PBEsol predicts that In2NSb in P4/mmm has a density of 7.171 g/cm³, a mean distance to the nearest neighbour of 2.741 Å, a lattice constant a of 3.929 Å, a lattice constant c of 5.482 Å and a mean distance from the N site to its 6 nearest neighbours of 2.766 Å.
PET-OMat-S (machine-learned potential) predicts that Mn in Fm-3m has a bulk modulus of 75 GPa. Experiment gives Mn (cubic, I-43m) a bulk modulus of 125 GPa (293 K, adiabatic).
r²SCAN gives Mg2CdIn2SiO8 in Cm ((001) biaxial strain, ε = -0.8%) a volume of 12 Å³/atom.
SCAN gives LaYAu2Bi4 in P4mm (+2% strain applied along the [100] axis) a density of states within about 0.2 eV of the Fermi level of 0.405 states/eV per atom.
r²SCAN predicts that beta-Y2Si2O7 in C2/m ((100) biaxial strain, ε = -1%) has a longest distance from O to its first shell of neighbours of 1.637 Å and a strain normal to the (100) plane of 0.829 %.
revTPSS predicts that PdNi3Ag2Sn2 in Pm (+0.75% biaxial strain in the (010) plane) has a density of states within about 0.2 eV of the Fermi level of 0.588 states/eV per atom.
PBEsol gives double perovskite Cs2NaScCl6 a bulk modulus of 23 GPa.
PBEsol gives GaAl6Sb7 in I-4m2 ((001) biaxial strain, ε = +0.5%) a volume of 29 Å³/atom.
GFN1-xTB (tight binding) gives Ga3PO7 in R3m (+2% biaxial strain in the (0001) plane) an energy relative to the unstrained cell of 6.281 meV/atom and a mean in-plane stress, positive in tension of 4.188 GPa.
HSE06@PBE predicts that a sheet of PbSnCl4 (on the lattice of PbSnBr4) has an electron affinity of 4.1 eV.
PBE predicts that PbSiGe2 in P3m1 (-0.75% uniaxial strain along [0001]) has a calculated band gap of 0.0 eV.
rVV10 predicts that GaB5N5P in P3m1 has a formation energy of -0.4 eV/atom.
SevenNet-l3i5 (machine-learned potential) gives rock-salt YAs in Fm-3m a shear modulus (Hill average) of 39.85 GPa, a Young's modulus (Hill average) of 101.8 GPa, an elastic constant C11 of 161.5 GPa, an elastic constant C12 of 33.10 GPa and an elastic constant C44 of 28.68 GPa.
PBEsol predicts that RuCoSi4 in R-3m has a volume of 14 Å³/atom.
PBE gives a 2D slab of AsSbSeTe2 an ionization potential of 4.6 eV.
WC predicts that HfWO5 in Pmc21 (on the lattice of TiWO5) has an electron effective mass of 0.92 m_e.
r²SCAN gives 1T-TiSe2 a density of states within about 0.2 eV of the Fermi level of 0.242 states/eV per atom and a mean Fermi velocity of 3.955 10⁵ m/s.
r²SCAN predicts that Sn2Si4CGe5 in P1 (under +4.5% shear between [001] and [010]) has a mean distance to the nearest neighbour of 2.267 Å, a shortest distance from Sn to its first shell of neighbours of 2.336 Å and a longest distance from Sn to its first shell of neighbours of 2.570 Å.
PBE gives epsilon-Ti2N in P42/mnm (remark: without LO-TO splitting) a highest zone-center phonon of 628 cm-1.
LDA gives Cu2Si in P63/mmc (at 6 GPa) a volume of 11 Å³/atom.
r²SCAN predicts that FePt2Ni in P4/mmm has a magnetic moment of 1.3 μB/atom.
PBE gives CsLuF4 in R-3m a calculated band gap of 6.3 eV.
HSE06@PBE gives LaYAl2O6 in P-3m1 a calculated smallest direct gap of 5.289 eV.
PBE0 predicts that LaCeO3 in P3m1 (+2.4% biaxial strain in the (0001) plane) has a magnetic moment of 0.2 μB/atom.
PET-MAD-S 1.6 (machine-learned potential) gives Al6Se7 in P21/m (remark: without LO-TO splitting) a highest zone-center phonon of 415 cm-1.
PET-OMat-S (machine-learned potential) gives WRe3 in P4/mmm a bulk modulus of 330 GPa.
r2SCAN+rVV10 gives ordered PdGe0.25Si0.75 in Pm (remark: doubtful: it includes the strain energy of another functional's geometry) a formation energy of -0.5 eV/atom.
PBE gives MoNbCN in P4/mmm a formation energy of -0.4 eV/atom.
PBE gives TiCoAl4 in R-3m a calculated band gap of 0.0 eV.
HSEsol gives TiSiC2 in Cm (at 4 GPa) a calculated smallest direct gap of 1.659 eV.
HSE06@PBE predicts that Na2NbBiO6 in R3 has a calculated smallest direct gap of 2.936 eV.
PET-OMAD-S+D3(BJ) (machine-learned potential) predicts that In2Al4AsPSb4 in P3m1 has a lowest optical phonon at the zone centre (negative if imaginary) of 23.87 cm⁻¹.